Simulation summary

crystal & space group & theory & result \\
\hline
cubic InRh₄Ca & #216 & r²SCAN & ε″ (interband, 3 eV) 10; ε″ (interband, 5 eV) 8.0 \\
Ti6VGa & Amm2 & r²SCAN & ρλ figure of merit along the worst transport axis 46.0 ×10⁻¹⁶ Ω m² \\